At the a collision-limit estimate on CCSD(T)//PBE0-D3(BJ) level, the gas-phase reaction Zr(NMe2)3(Me-amd) → Zr(NMe2)3 + Me-amd (Me-amd: N,N'-dimethylacetamidinato) (remark: not checked against measurements; the program warned about an electronic state) shows an upper limit of log10 k∞ (k∞ in s⁻¹) at 200 °C of -31.9, an upper limit of log10 k∞ (k∞ in s⁻¹) at 300 °C of -22.9 and an upper limit of log10 k∞ (k∞ in s⁻¹) at 400 °C of -16.5.
According to r2SCAN, Sn_{Rh}-V_{Rh} in face-centered cubic Rh (at the lowest point of the migration energy curve) (remark: the same calculation in PBEsol missed its lab check) has a relaxation volume ΔV_rel of 0.5 Å3.
At the transition-state theory on r²SCAN+rVV10 level, the reaction Mo(cht)(CO)3 → Mo(cht)(CO)2* + CO* (Mo(cht)(CO)3 = tricarbonyl(cycloheptatriene)molybdenum) at a full inhibitor layer of butylphosphonic acid (bound by BuPO3H2 → PC4H10O3* + ½ H2; 5.9 per nm²) on bare Mo(110) (1.54 nm² cell, gas at 10 Pa) (remark: not checked against measurements; a structure isn't fully relaxed; a surface atom is drawn up, over an unknown barrier; from a constrained structure, not a true saddle; with estimated vibrations) shows an activation energy for reaction out of the adsorbed state from the Arrhenius equation at 250 °C of 6.01 eV, a log10 of the attempt frequency for reaction from the adsorbed state in s⁻¹ at 250 °C of 9.7, a decadic logarithm of the rate coefficient in s⁻¹ for reaction out of the adsorbed state at 250 °C of -48.2 and a log10 γ (γ = reaction probability per collision) at 250 °C of -62.5.
At the PBEsol level, CaTiO₃ (perovskite, 8 f.u. cell, 3 La in place of Ca, 3 Al in place of Ti) (monodomain at 0 K and constant strain, one unstressed quasi-random configuration, SG P1, pseudocubic lattice parameters a ≤ b ≤ c) (remark: the same calculation in r2SCAN+rVV10 missed its lab check; the perovskite cell's tilts and polarity may come from its cation order; the cell is polar, so this may be a frozen ferroelectric's response; r2SCAN+rVV10 overestimates undoped CaTiO3's permittivity) shows an effective dielectric constant along the a axis over a ±1 MV/cm field range of 71.7, an a-axis polarisation induced by a field of 1 MV/cm in the less polarisable sense of 6.17 μC/cm2, an energy-storage density W at E = 1 MV/cm (E ∥ a, stiffer sense) of 2.92 J/cm³, an induced polarization P_ind (1 MV/cm, E ∥ a, softer sense) of 6.36 μC/cm2 and a stored energy density at 1 MV/cm along a (softer field polarity) of 3.02 J/cm³.
According to HSE06 on r²SCAN geometries, an O atom (neighbours Ga at 1.85 Å (which has 4 O), Zn at 1.96 Å (3 O), Zn at 1.99 Å (5 O); 2.73 Å from the defect) at an O vacancy (charge +1; the missing O was bonded to 1 In, 1 Ga and 1 Zn; nearest metals In at 1.8 Å, Ga at 2.2 Å, Zn at 2.2 Å, Zn at 2.8 Å and Ga at 3.0 Å) in a-InGaZnO₄ cooled at a rate of 3 × 10¹² K/s (remark: not checked against measurements; a learned potential made the glass; it may ionize in a larger cell; this form is never the stable one in HSE06) has a ¹⁷O isotropic hyperfine coupling constant of -88.0 MHz, a principal value of A(¹⁷O) with the smallest magnitude of -79.0 MHz, a principal value of A(¹⁷O) with the second-largest magnitude of -79.0 MHz and an oxygen-17 principal hyperfine parameter A of largest magnitude of -106 MHz.
At the LDA level, a rutile TiO₂/SnO₂ (001) superlattice (alternating 2 and 2 cation layers, zero stress, space group P4̄21m, ideal rutile axes with a ≤ b) (remark: the same calculation in PBEsol on the r2SCAN+rVV10 structure missed its lab check) shows an ε∞,aa of 5.76, an ε^∞_bb of 5.76 and an ε∞ along c of 6.31.
At the r²SCAN+rVV10 level, octafluorocyclobutane adsorbed on hydroxylated monoclinic HfO2(-111), with 2.3 terminal OH, 2.3 bridging OH and 2.3 H2O per nm² (coverage 0.76 per nm², intact) shows a surface deformation energy of 0.02 eV, a deformation energy of the adsorbate of 0.02 eV, an interaction energy of adsorbate and substrate frozen in their adsorbed geometries of -0.60 eV and a nonlocal correlation contribution to the adsorption energy (dispersion) of -0.40 eV.
At the r²SCAN (VASP) level, B_C at the ISF on the (111) plane in SiC [F4̄3m, #216] (net charge -1 e) (remark: not checked against measurements; uncertain by about 0.01 eV from the potential step across the fault) shows a dopant segregation energy at the site closest to the fault plane, taken from the side of the polar fault with the lower dopant energy, negative values meaning segregation is favored of 0.064 eV and a minimum segregation energy over sites near the planar fault, for the side of the polar fault on which the defect has the lower energy, negative if bound to the fault of -0.038 eV.
At the r²SCAN+rVV10 level, a Siᵢ center in 2H-MoS₂ [P6₃/mmc, #194] shows a QTAIM charge of the Si atom with the defect in the +2 charge state of 1.53 e, a QTAIM charge of the Si atom with the defect in the +1 charge state of 1.46 e and a QTAIM charge of the Si atom with the defect in the -2 charge state of 1.25 e.
According to optB88-vdW//rev-vdW-DF2, surface decomposition of CH₂N* to HCN* + H* on the Al termination of RuAl(100) (remark: not checked against measurements) has a surface reaction energy ΔE, each adsorbate in its own cell of 0.36 eV.
At the HSE06 on r²SCAN+rVV10 geometries level, O in place of N at the 180° domain wall on (11-20) in wurtzite AlN (the armchair inversion boundary, charge +1, one defect per 107 Å² of wall) (remark: not checked against measurements; uncorrected for its images' field, which can attract the wall) shows an energy of attraction between the defect and the domain wall (negative if they repel) of 0.114 eV and a magnitude of the energy change of the defect from one domain to the other of 0.000 eV.
According to rev-vdW-DF2, the reaction 5/2 [Al(N(CH3)2)3]2(g) + TiF4(g) → TiAl(s) + 4 AlF(g) + 15/2 HN(CH3)2(g) + 15/2 CH3NCH2(g) (remark: this method missed its lab check, putting depositions too far uphill) has a ΔE_rxn (electronic) of 22.46 eV, a Gibbs free energy change at 200 °C for gaseous reactants and products each at 1 bar of 8.90 eV, a Gibbs free energy change at 300 °C for gaseous reactants and products each at 1 bar of 6.30 eV and a Gibbs free energy change at 400 °C for gaseous reactants and products each at 1 bar of 3.72 eV.
At the LDA level, the antipolar Pbca phase of Hf₀.₅Zr₀.₅O₂ with Zn substituted on 9.38% of the cation sites and 4.69% of the O sites vacant for charge compensation (unstressed, disorder represented by a single Zr₁₅Hf₁₄Zn₃O₆₁ quasirandom cell) (remark: not checked against measurements) shows a shortest pseudocubic lattice parameter of 4.996 angstrom, an intermediate-length cell edge in the pseudocubic setting of 5.057 angstrom and a largest of the three pseudocubic cell lengths of 5.122 angstrom.
At the ωB97M-V/C-PCM//B3LYP-D4 level, Si–Br bond cleavage in SiH₃-Br by OH⁻ in aqueous solution (direct reaction in 1 M etchant without forming an adduct, 3 extra explicit solvent waters) (remark: this method missed its lab check; no saddle was found, so a constrained structure stands in for it; in ωB97M-V/SMD it lies below a neighboring minimum, so is no barrier from that side) shows a Gibbs energy of activation Δ‡G at 25 °C referenced to the separated reactants (Si–O bond making, Si–Br bond breaking, hydrogen transfer) of 33.2 kJ/mol.
At the r²SCAN on r²SCAN+rVV10 geometries level, intact adsorbed MeOH on bare (101̄0) face of AlN (adsorbate coverage of 1.08 per nm²) (remark: at best metastable, as a reacted form is lower) shows a change in vacuum level on adsorption (after minus before) of -1.00 eV.
At the r²SCAN+rVV10//rev-vdW-DF2 level, surface decomposition of CH₃I* to CH₃* + I* on the Si termination of NbSi₂(101̄2) (remark: not checked against measurements) shows a surface reaction energy ΔE, each adsorbate in its own cell of -1.97 eV.